First-principles data

- [Co(HO2)(H2O2)(O2)(H2O)3] in water, octahedral, quintet, ligand bound by 2 O and 1 OH, protonated at O ×2 and coordinated O; ligand, in any protonation state: peroxide: B3LYP-D4/C-PCM with no outer waters (remark: a ligand is largely a radical, so the oxidation state is only formal) r(O–H) for the most positive H 0.971 Å, zero-point energy 327.3 kJ mol⁻¹, CN of Co 6
- aqueous species WO2F2(OH)2²⁻, distorted octahedral coordination, spin singlet: B3LYP-D4/C-PCM with no outer waters r(O–H) for the most positive H 0.969 Å, zero-point energy 93.6 kJ mol⁻¹, CN of W 6
- [Al(C2H3O2)(H2O)5]²⁺(aq), octahedral, singlet, ligand bound by 1 carboxyl O; ligand, in any protonation state: acetate: B3LYP-D4/C-PCM with no outer waters r(O–H) for the most positive H 0.972 Å, zero-point energy 468.3 kJ mol⁻¹, CN of Al 6
- [Ga(HS)(H2O)5]²⁺(aq), octahedral, singlet; ligand, in any protonation state: sulfide: B3LYP-D4/C-PCM with no outer waters r(O–H) for the most positive H 0.974 Å, zero-point energy 353.3 kJ mol⁻¹, CN of Ga 6
- aqueous-phase [Sc(C2H5O7P2)(OH)(H2O)3]−, distorted octahedral, singlet, ligand bound by 2 phosphoryl O, protonated at alcohol O and phosphoryl O; ligand, in any protonation state: 1-hydroxyethane-1,1-diphosphonate: B3LYP-D4/C-PCM with no outer waters r(O–H) for the most positive H 0.970 Å, zero-point energy 476.0 kJ mol⁻¹, CN of Sc 6
- [Ti(C4H5NO4)(OH)2(H2O)] in water, distorted octahedral, singlet, ligand bound by 1 amine N and 2 carboxyl O; ligand, in any protonation state: iminodiacetate: B3LYP-D4/C-PCM with no outer waters r(O–H) for the most positive H 0.971 Å, zero-point energy 400.4 kJ mol⁻¹, CN of Ti 6
- [Co(C2H8N2)(H2O)4]²⁺(aq), octahedral, quartet, ligand bound by 2 amine N; ligand, in any protonation state: ethylenediamine: B3LYP-D4/C-PCM with no outer waters r(O–H) for the most positive H 0.971 Å, zero-point energy 557.2 kJ mol⁻¹, CN of Co 6
- [Fe(NH3)2(OH)(H2O)3]²⁺(aq), geometry: octahedral, multiplicity: 6: B3LYP-D4/C-PCM with no outer waters r(O–H) for the most positive H 0.972 Å, zero-point energy 427.0 kJ mol⁻¹, CN of Fe 6
- [Pd(C2H7NO)(H2O)2]²⁺(aq), square planar, singlet, ligand bound by 1 alcohol OH and 1 amine N, protonated at coordinated alcohol O; ligand, in any protonation state: ethanolamine: B3LYP-D4/C-PCM with no outer waters r(O–H) for the most positive H 0.975 Å, zero-point energy 404.3 kJ mol⁻¹, CN of Pd 4
- aqueous [Mn(NH3)(OH)(H2O)4]²⁺, octahedral, quintet: B3LYP-D4/C-PCM with no outer waters r(O–H) for the most positive H 0.974 Å, zero-point energy 394.7 kJ mol⁻¹, CN of Mn 6
- [Sn(HPO4)(H2O)3] in water, distorted seesaw, singlet, ligand bound by 1 phosphoryl O, protonated at phosphoryl O; ligand, in any protonation state: phosphate: B3LYP-D4/C-PCM with no outer waters r(O–H) for the most positive H 0.972 Å, zero-point energy 263.6 kJ mol⁻¹, CN of Sn 4
- [In(C2H3N3)2(H2O)4]³⁺(aq), octahedral, singlet, ligand bound by 2 ring N, protonated at ring N ×2; ligand, in any protonation state: 1,2,4-triazole: B3LYP-D4/C-PCM with no outer waters r(O–H) for the most positive H 0.973 Å, zero-point energy 588.1 kJ mol⁻¹, CN of In 6